Simulation summary

Task: estimate the PBEsol on r²SCAN+rVV10 geometries result for anatase TiO2 co-doped with 1 Ca and 2 Ta on Ti sites per 16 formula units (energetically preferred among sampled configurations, mechanically free, P1 structure, axes a ≤ b of the anatase parent cell) (remark: not checked against measurements).
Answer: ⟨Z*aa⟩ of Ti 6.32 e, average Born effective charge of Ti along the b axis 6.43 e, mean Born effective charge Z*cc of Ti 5.51 e, ⟨Z*aa⟩ of Ca 2.69 e, average Born effective charge of Ca along the b axis 2.75 e and mean Born effective charge Z*cc of Ca 2.64 e

Q: What does RPBE on rescaled r²SCAN geometries give for an unsupported (111) film with a thickness of 1.15 nm, made of aluminium (Fm-3m, No. 225) (thickness: 5 atomic layers, top-side adsorbate: ordered F at 7.3 atoms/nm², temperature: 300 K, transport direction: [10-1]) (remark: not checked against measurements)?
A: The G_ball/W (ΔEF = -0.2 eV) is 14.2 G₀/nm, the G_ball/W (ΔEF = -0.1 eV) is 14.8 G₀/nm, the G_ball/W (ΔEF = +0.1 eV) is 16.4 G₀/nm and the G_ball/W (ΔEF = +0.2 eV) is 16.9 G₀/nm.

Q: What does PBE0-D3(BJ)//ωB97X-D3(BJ) give for the gas-phase dissociative ionization e⁻ + iPr-fmd → (CH3)2CHNCHNC(CH3)2 + H⁺ + 2 e⁻ (parent molecule: the neutral radical of the N,N'-diisopropylformamidinato ligand) (remark: not checked against measurements)?
A: The thermochemical reaction threshold ΔE(0 K) is 15.12 eV.

Q: What does B3LYP-D4/C-PCM give for INT2 on the aqueous-phase pathway for Si–N bond breaking by HF in the SiF3-NH2 cluster model of silicon nitride (3 further explicit waters, etchant at 1 mol/L, associative path; at this point: adduct)?
A: The distance between the central Si and the leaving N is 1.898 Å.

Q: What does ωB97M-V/C-PCM//B3LYP-D4 with no outer waters and a literature proton hydration energy give for the aqueous half-reaction [Ru(NH3)5(H2O)]³⁺ + e⁻ ⇌ [Ru(NH3)5(H2O)]²⁺ (remark: the same calculation in ωB97M-V/SMD missed its lab check)?
A: The E⁰ vs. standard hydrogen electrode is 0.72 V.

Q: What does transition-state theory on optB88-vdW//r²SCAN+rVV10 give for ethanethiol adsorbed on amorphous Si3N4 with 4.3 NH2 and 4.3 NH per nm² (1.16 nm² cell, gas at 10 Pa) (remark: not checked against measurements; one patch of a glass that a learned potential made; the slab has a lower form)?
A: The log10 of the equilibrium site occupancy (fraction of sites) by the intact molecule at 250 °C, neglecting reactions is -5.9.

Q: What does HSE06 ΔSCF on r²SCAN geometries give for an arsenic–gallium divacancy in CuAu-type InGaAs2 (In and Ga in alternate (001) planes (the real alloy is mostly random), charge 0, atom: Ga with 3 As at 2.41 Å, 3.1 Å from the defect) (remark: such values missed their lab check, which had only other elements; one k-point can split like atoms by about 0.3 eV)?
A: The EB(Ga 2p) − EB(Ga 2p, perfect crystal) is 0.55 eV.

Q: What does rev-vdW-DF2 give for the reaction Al(CH3)(Cp)* → Al(Cp)* + CH3* on Al-terminated Al3Ta(110) (remark: this method missed its lab check)?
A: The activation energy from the adsorbed reactant is 0.47 eV.